Crystal	Space group	Case	Functional	Result	experimental value
HgWSe2	P-6m2	-	r²SCAN+rVV10	density 9.99 g/cm³; energy above competing phases 25 meV/atom; cohesive energy 4.07 eV/atom	-
magnesium telluride (MgTe)	Fm-3m	-	r²SCAN+rVV10	density 4.85 g/cm³; cohesive energy 3.15 eV/atom	MgTe (phase not stated): cohesive energy 2.86 eV per atom (heats of formation); MgTe (wurtzite, P63mc): density 3.85 g/cm³
rubidium tin trichloride (RbSnCl3)	P21	-	r²SCAN+rVV10	density 3.46 g/cm³; cohesive energy 3.32 eV/atom	-
Lu4Ga12H	C2/m	no spin	DFT (r2SCAN)	density 8.67 g/cm³; cohesive energy 3.57 eV/atom; states at Fermi level 0.224 per eV per atom	-
chalcopyrite AgAlS2	I-42d	-	r²SCAN+rVV10	density 3.94 g/cm³; energy above competing phases -61 meV/atom; cohesive energy 4.17 eV/atom	density 3.94 g/cm³ (chalcopyrite)
aluminum telluride (Al2Te3)	P61	-	r²SCAN+rVV10	density 4.53 g/cm³; energy above competing phases 7 meV/atom; cohesive energy 3.50 eV/atom	Al2Te3 (hexagonal): density 4.5 g/cm³ (298 K); Al2Te3 (phase not stated): cohesive energy 3.36 eV per atom (heats of formation)
Sc8Ti7N14	C2/m	-	DFT (r2SCAN)	density 4.73 g/cm³; energy above competing phases 9 meV/atom; cohesive energy 6.59 eV/atom; states at Fermi level 0.20 per eV per atom	-
Li2In	P-3m1	-	DFT (r2SCAN)	density 3.79 g/cm³; energy above competing phases 25 meV/atom; cohesive energy 2.18 eV/atom; states at Fermi level 0.20 per eV per atom	-
HgCd2Se2S	Cmc21	-	r²SCAN+rVV10	density 6.21 g/cm³; energy above competing phases 29 meV/atom; cohesive energy 2.54 eV/atom	-
LiRhAl2	Cmme	-	DFT (r2SCAN)	density 5.00 g/cm³; energy above competing phases 61 meV/atom; cohesive energy 4.23 eV/atom; states at Fermi level 0.09 per eV per atom	-
Zr2In2C	P-3m1	-	DFT (r2SCAN)	density 7.29 g/cm³; energy above competing phases 47 meV/atom; cohesive energy 5.39 eV/atom; states at Fermi level 0.31 per eV per atom	-
Sc2Hf3S9	P-3m1	-	r²SCAN+rVV10	density 4.81 g/cm³; energy above competing phases 42 meV/atom; cohesive energy 5.93 eV/atom	-
orthorhombic scandium molybdate	-	-	r²SCAN+U	density 3.06 g/cm³; energy above competing phases -63 meV/atom	-
AgTaO3	C2/m	-	DFT (r2SCAN)	density 7.82 g/cm³; energy above competing phases -2 meV/atom; cohesive energy 6.10 eV/atom	AgTaO3 (perovskite type): density 9.244 g/cm³ (X-ray cell volume)
Rb2LuScO4	C2/m	-	r²SCAN+rVV10	density 6.16 g/cm³; energy above competing phases 12 meV/atom; cohesive energy 5.71 eV/atom	-
CeNiZn	P-62m	-	DFT (r2SCAN)	density 8.12 g/cm³; energy above competing phases 27 meV/atom; cohesive energy 3.73 eV/atom; states at Fermi level 1.06 per eV per atom	-
La6AgSb5	C2/m	-	DFT (r2SCAN)	density 6.16 g/cm³; energy above competing phases 47 meV/atom; cohesive energy 4.54 eV/atom; states at Fermi level 0.52 per eV per atom	-
Li2MnO2	Ibca	-	r²SCAN+U	density 3.25 g/cm³; energy above competing phases 5 meV/atom	-
Sb(SeO3)F3	P-1	-	vdW-DF-cx	density 4.05 g/cm³; energy above competing phases -17 meV/atom	-
CsZr6Te2	I4/mmm	-	r²SCAN+rVV10	density 6.56 g/cm³; energy above competing phases 75 meV/atom; cohesive energy 5.17 eV/atom; states at Fermi level 1.03 per eV per atom	-
Sc8HfB12N2F	P-3m1	-	DFT (r2SCAN)	density 4.71 g/cm³; cohesive energy 6.41 eV/atom; states at Fermi level 0.282 per eV per atom	-
MnNb3O6	P6322	-	DFT (r2SCAN)	density 5.86 g/cm³; energy above competing phases 55 meV/atom; cohesive energy 6.45 eV/atom; states at Fermi level 0.25 per eV per atom	-
KCuSnTe2	Pnma	-	DFT (r2SCAN)	density 5.06 g/cm³; energy above competing phases 49 meV/atom; cohesive energy 3.01 eV/atom	-
RaBe2As2	Pnma	-	DFT (r2SCAN)	density 6.32 g/cm³; energy above competing phases 102 meV/atom; cohesive energy 3.57 eV/atom	-
ε-iron monosilicide	P213	no spin	DFT (r2SCAN)	density 6.53 g/cm³; cohesive energy 4.94 eV/atom	FeSi (cubic, P213): density 6.1 g/cm³ (298 K)
Ti13W2O32	Fmmm	-	r²SCAN+rVV10	density 4.98 g/cm³; cohesive energy 6.83 eV/atom	-
MgTi3N4	Cmmm	-	DFT (r2SCAN)	density 4.87 g/cm³; energy above competing phases -2 meV/atom; cohesive energy 6.13 eV/atom; states at Fermi level 0.31 per eV per atom	-
Pd3Pb3Bi4	Fmmm	-	r²SCAN+rVV10	density 11.44 g/cm³; energy above competing phases 39 meV/atom; cohesive energy 3.45 eV/atom; states at Fermi level 0.44 per eV per atom	-
TaNbS	P4/nmm	-	vdW-DF3-opt2	density 10.13 g/cm³; energy above competing phases 5 meV/atom; states at Fermi level 0.60 per eV per atom	-
LaMgAlSiN4	P31	-	DFT (r2SCAN)	density 4.60 g/cm³; energy above competing phases 70 meV/atom; cohesive energy 5.54 eV/atom	-
MgNi7Hf4O16	R-3m	-	hybrid DFT (HSE06)	density 7.40 g/cm³; energy above competing phases 122 meV/atom	-
TaW4	I4/mmm	-	DFT (r2SCAN)	density 18.71 g/cm³; energy above competing phases 0 meV/atom; cohesive energy 8.05 eV/atom; states at Fermi level 0.30 per eV per atom	-